Simulation summary

We ran r²SCAN+rVV10 on NaCdAlCl6 in P312, #149 and found that its avg. Bader vol. (Na) is 9.5 Å³, its avg. Bader vol. (Cd) is 15.7 Å³, its avg. Bader vol. (Al) is 4.2 Å³ and its avg. Bader vol. (Cl) is 30.1 Å³.